SiC, Au migration by the interstitial mechanism, 4H, charge +1
functional: DFT (r2SCAN)
remark: this method missed its lab check
E_mig (within the (0 0 1) plane): 0.90 eV

SrSc2S4 (Pnma), interstitial Sc
functional: r2SCAN with HSE06 band edges
remark: further charges may be stable
zero-phonon line (ZPL) for hole capture at q = +2: 1.45 eV
Franck–Condon relaxation energy on hole trapping by the +2 charge state: 0.49 eV
average vibrational quantum for hole capture by a center of charge +2: 41 meV
lower bound to the Huang-Rhys S factor for hole capture at a centre in charge state +2: 11.7
classical NMP hole-capture barrier (initial charge state +2): 0.47 eV
photoluminescence peak energy for radiative recombination of a valence-band hole with the defect in charge state +2: 0.96 eV

m-zirconium dioxide, zirconium-site germanium neighboring zirconium-site gallium (Ge_Zr–Ga_Zr)
functional: hybrid DFT (HSE06)
remark: the host may rearrange around Ga_Zr–Ge_Zr(+2); another spin is within 0.1 eV
spin magnetic moment in the +2 charge state: 3 Bohr magnetons

tetragonal MgCdSn2As4 (I-4, tetragonal), tin-site cobalt (Co_Sn), defect at 2d (0, 0.5, 0.75), synthesis conditions under which it forms most readily
functional: r2SCAN+rVV10 with HSE06 band edges
defect formation energy with EF halfway between the VBM and CBM: 2.31 eV

tetragonal AgCuAl2S4 (I-42m, tetragonal), copper-site vacancy (V_Cu), at the allowed chemical potentials that minimize its formation energy
functional: r2SCAN with HSE06 band edges
defect formation energy with EF halfway between the VBM and CBM: -0.49 eV

In4AsP3 (P-43m), As vacancy, in the growth that favours it most
functional: r2SCAN+rVV10 with HSE06 band edges
remark: further charges may be stable
defect formation energy at the valence band maximum (q = +1): 1.50 eV
defect formation energy at the valence band maximum (q = 0): 2.31 eV
defect formation energy at the valence band maximum (q = -1): 3.05 eV
defect formation energy at the valence band maximum (q = -2): 4.73 eV

tetragonal ordered Hf0.75Ti0.25O2 (I-42m, tetragonal), hafnium-site niobium (Nb_Hf), 4d position, fractional coordinates 0, 0.5, 0.25
functional: hybrid DFT (HSE06)
trap level Et − Ev (+/0): 3.77 eV
trap depth Ec − Et (+/0): 1.39 eV
trap level Et − Ev (0/-): 4.31 eV
trap depth Ec − Et (0/-): 0.84 eV

Ba2CuWO6 (I4/mmm), (112) surface, ending in half a plane of O over O and Ba2CuWO2
functional: DFT (r2SCAN)
surface energy γ: 0.85 J m-2

Sr3Te2S (P-3m1), (10-11) surface, ending in half a plane of S over Sr, from the bulk band edges
functional: r2SCAN+rVV10
conduction band minimum below the vacuum level: 2.81 eV

SrRhTeO6 (P312), (10-10) surface, ending in half a plane of SrO2 over Te, from the bulk band edges
functional: hybrid DFT (HSE06)
conduction band minimum below the vacuum level: 3.97 eV

tetragonal Ba2TeSe2 (I4/mmm, tetragonal), interstitial hydrogen atom (H_i), at the allowed chemical potentials that minimize its formation energy
functional: r2SCAN+rVV10 with HSE06 band edges
defect formation energy at the valence band maximum (q = +1): 0.78 eV
defect formation energy at the valence band maximum (q = 0): 1.89 eV
defect formation energy at the valence band maximum (q = -1): 3.34 eV

orthorhombic RbCu2VS4 (Ama2, orthorhombic), rubidium-site barium (Ba_Rb)
functional: r2SCAN with HSE06 band edges
remark: further charges may be stable
unpaired-electron count n_unp at a net charge of +1: 0.00
unpaired-electron count n_unp at a net charge of 0: 1

hexagonal holmium hydroxide (P6_3/m, hexagonal), (10-10)-oriented surface, O-terminated, with 2 H beneath, from the bulk band edges
functional: DFT (r2SCAN)
remark: 4f levels left out
conduction band minimum below the vacuum level: 1.41 eV

α-vanadium(V) oxide, interstitial lithium atom (Li_i)
functional: r2SCAN+rVV10 with HSE06 band edges
remark: further charges may be stable
zero-phonon line (ZPL) for hole capture at q = 0: 2.85 eV
Franck–Condon relaxation energy on hole trapping by the 0 charge state: 0.39 eV
average vibrational quantum for hole capture by a center of charge 0: 80 meV
lower bound to the Huang-Rhys S factor for hole capture at a centre in charge state 0: 4.8
classical NMP hole-capture barrier (initial charge state 0): 3.93 eV
photoluminescence peak energy for radiative recombination of a valence-band hole with the defect in charge state 0: 2.46 eV

In3AlSb4 (I-42m), (110) surface, ending in InAlSb2 over Sb, from the bulk band edges
functional: hybrid DFT (HSE06)
conduction band minimum below the vacuum level: 4.12 eV

orthorhombic zinc diselenite (Pbcn, orthorhombic), (1 1 0)-oriented surface, O-terminated, with Zn beneath
functional: DFT (r2SCAN)
surface energy γ: 0.37 J m-2

triclinic C4H14F2N2O10P2U2 (P-1, triclinic), (0 0 1)-oriented surface, terminated by H (out of NHF), with NF (out of NHF) and H beneath
functional: r2SCAN+rVV10
H surface-atom displacement along the outward normal, referenced to the slab center: -0.10 Å

orthorhombic Ca2Ir5B4 (Fmmm, orthorhombic), (0 0 1)-oriented surface, terminated by 3 Ir, with 2 B beneath
functional: DFT (r2SCAN)
electron work function: 4.74 eV

YPdAl (Pnma), (100) surface, ending in Y over Al
functional: DFT (r2SCAN)
scalar surface stress ½ Tr f (positive if tensile): 1.1 N/m

Na3MgHP2O8 (P-1), (001) surface, ending in half a plane of NaH over O
functional: DFT (r2SCAN)
surface energy γ: 0.55 J m-2

monoclinic Cd3Se2S (Cc, monoclinic), small hole polaron
functional: r2SCAN+rVV10
remark: no self-trapped carrier was found
trapping energy: 0.00 eV

orthorhombic Cu2CdSiTe2S2 (Fmm2, orthorhombic), sulfur-site nitrogen (N_S)
functional: hybrid DFT (HSE06)
trap level Et − Ev (0/-): 0.05 eV
trap depth Ec − Et (0/-): 1.12 eV

hexagonal ScNi5 (P6/mmm, hexagonal), (0001)-oriented surface, terminated by 3 Ni, with ScNi2 beneath and, on the other side, ScNi2-terminated, with 3 Ni beneath
functional: DFT (r2SCAN)
averaged surface energy E_surf: 2.23 J m-2
isotropic part of the mean tensile surface stress: 1.2 N/m

monoclinic La4Pt2Ag5 (P2/m, monoclinic), neutral platinum-site vacancy (V_Pt), in the platinum-rich limit
functional: DFT (r2SCAN)
E_f: 2.37 eV